At the PBEsol on r²SCAN geometries level, substitutional Au on the Si site in NiSi2 (Fm-3m) (chemical-potential range limited by precipitation of the pure elements or by vacancies forming spontaneously, without other compounds as competing phases) (remark: not checked against measurements) shows a solution energy (Ni-rich, Au from bulk Au) of -0.56 eV and a solution energy (Si-rich, Au from bulk Au) of 0.11 eV.
According to optB86b-vdW on r²SCAN geometries, substitutional Cd on the N site in NV2 (P-31m) (lowest of the nonequivalent sites, elemental-reference or zero-vacancy-energy bounds for the rich limits, equilibrium with other compounds disregarded) (remark: not checked against measurements) has a solution energy (V-rich, Cd from bulk Cd) of 6.18 eV and a solution energy (N-rich, Cd from bulk Cd) of 9.46 eV.
At the PBEsol on r²SCAN geometries level, substitutional Zn on the N site in NNb2 (P-31m) (lowest-energy inequivalent site) (remark: not checked against measurements) shows a solution energy (against bulk Zn and N2) of 6.63 eV.
At the DFT (r2SCAN) level, Ca on Al's site in V2AlC (P63/mmc) (remark: not checked against measurements) shows a solution energy (against bulk Ca and bulk Al) of 3.16 eV.
At the HSE06 on r²SCAN geometries level, interstitial Ge in amorphous Si2N2O (total charge +1, EF halfway between the band edges, sample mean over cells with the metal at each cell's lowest-energy site) (remark: not checked against measurements; a learned potential made the glass; the guest binds to a flaw of the glass in some cells) shows a solution energy (against a free Ge atom) of -1.13 eV.
At the PBEsol on rescaled r²SCAN geometries level, vacancy-trapped sulfur in Ta (Im-3m) (S coordinated by 5 Ta, vacancy formation energy included, S from H2S releasing H2) (remark: not checked against measurements) shows a solution energy (without zero-point energy) of 0.28 eV and a solution energy (with zero-point energy from r2SCAN) of 0.18 eV.
According to r²SCAN+rVV10 on rescaled r²SCAN geometries, the bound F–vacancy pair, with the vacancy on the Si site, in Si3Ti5 (P63/mcm) (F coordinated by 3 Ti, vacancy formation energy included, F referenced to F2 gas and removed Si to elemental Si) (remark: not checked against measurements) has a solution energy (without zero-point energy) of -0.31 eV and a solution energy (with zero-point energy from r2SCAN) of -0.30 eV.
At the DD-PBE0 on r²SCAN geometries level, an interstitial rhodium impurity in amorphous hydrogenated carbon (a-C:H, 36% H) (q = 0, average of the lowest-energy sites of the cells) (remark: not checked against measurements; the glass is a bond-switching model; the glass settled further in some cells) shows a solution energy (against a free Rh atom) of -3.15 eV.
According to PBEsol on r²SCAN geometries, substitutional Ga on the Al site in AlCTi2 (P63/mmc) (remark: not checked against measurements) has a solution energy (against bulk Ga and bulk Al) of -0.25 eV.
At the PBEsol on r²SCAN geometries level, substitutional Na on the Pt site in Al2Pt (Fm-3m) (remark: not checked against measurements) shows a solution energy (against bulk Na and bulk Pt) of 4.41 eV.
At the PBEsol on r²SCAN geometries level, Ag on Au's site in Au (Fm-3m) (remark: not checked against measurements) shows a solution energy (against bulk Ag) of -0.17 eV.
According to optB86b-vdW on r²SCAN geometries, substitutional Hf on the Ta site in N6Ta5 (P63/mcm) (lowest-energy inequivalent site) (remark: not checked against measurements) has a solution energy (against bulk Hf and bulk Ta) of -1.78 eV.
At the rev-vdW-DF2 on r²SCAN+rVV10 geometries level, one H2 molecule in amorphous HfAl2O5 (at one cell's lowest site, centred 2.27 Å from the nearest atom of the undisturbed glass, closest contact H to O 2.03 Å) (remark: not checked against measurements; a learned potential made the glass; for the intact gas, which may also react with the glass) shows a solution energy (from the free gas, negative if bound) of 0.29 eV.
According to optB86b-vdW on r²SCAN geometries, a substitutional Fe dopant in Al (Fm-3m) (remark: not checked against measurements) has a solution energy (against bulk Fe) of -0.25 eV.
At the PBEsol on r²SCAN geometries level, substitutional Al on the N site in NTa (P-62m) (remark: not checked against measurements; may not be converged with the cell's size) shows a solution energy (against bulk Al and N2) of 9.01 eV.
At the RPBE on r²SCAN geometries level, interstitial Zn in amorphous Ti38B25N37 (geometry-optimized from the largest cavities, site average) (remark: not checked against measurements; a learned potential made the glass) shows a solution energy (against bulk Zn) of 1.43 eV.
At the PBEsol on r²SCAN geometries level, substitutional Rh on the Ta site in N3Ta4 (I4/mmm) (rocksalt superstructure with ordered vacancies, minimum over the inequivalent sites) (remark: not checked against measurements) shows a solution energy (against bulk Rh and bulk Ta) of 2.24 eV.
According to optB86b-vdW on r²SCAN geometries, substitutional Re on the Hf site in B2Hf (P6/mmm) (chemical-potential range limited by precipitation of the pure elements or by vacancies forming spontaneously, without other compounds as competing phases) (remark: not checked against measurements; may not be converged with the cell's size) has a solution energy (Hf-rich, Re from bulk Re) of 4.02 eV and a solution energy (B-rich, Re from bulk Re) of 0.90 eV.
According to optB86b-vdW on r²SCAN geometries, substitutional K on the Al site in AlOs (Pm-3m) (chemical-potential range limited by precipitation of the pure elements or by vacancies forming spontaneously, without other compounds as competing phases) (remark: not checked against measurements) has a solution energy (Os-rich, K from bulk K) of 7.26 eV and a solution energy (Al-rich, K from bulk K) of 8.00 eV.
According to PBE0-D3(BJ) on r²SCAN+rVV10 geometries, one Cl2 molecule in amorphous SiO2 containing one OH for every six silicon atoms (simulated as Si36O75H6) (most favorable site in one cell, center to nearest glass atom 3.11 Å before insertion, shortest contact after insertion 2.66 Å for Cl–O) (remark: not checked against measurements; the glass is a bond-switching model) has a solution energy (from the free gas, negative if bound) of -0.49 eV.
At the PBEsol on rescaled r²SCAN geometries level, the bound O–vacancy pair, with the vacancy on the Ti site, in C2SiTi3 (P63/mmc) (O at V_Ti, lowest-energy of the inequivalent Ti sites, CN = 3 Ti, one Si shifted from its own sublattice to an Ti site, E_f of V_Ti included, μ_O from O2 gas, μ_Ti from pure Ti) (remark: not checked against measurements) shows a solution energy (without zero-point energy) of 1.11 eV and a solution energy (with zero-point energy from r2SCAN) of 1.14 eV.
According to HSE06 on r²SCAN geometries, an extra In atom in amorphous Y2O3 (charge +1, Fermi level at mid-gap, mean over cells' lowest sites) (remark: not checked against measurements; a learned potential made the glass; the glass settled further in some cells) has a solution energy (against a free In atom) of -1.91 eV.
At the DD-PBE0 on r²SCAN geometries level, interstitial Co in amorphous AlN (total charge +1, EF halfway between the band edges, sample mean over cells with the metal at each cell's lowest-energy site) (remark: not checked against measurements; a learned potential made the glass) shows a solution energy (against a free Co atom) of -2.65 eV.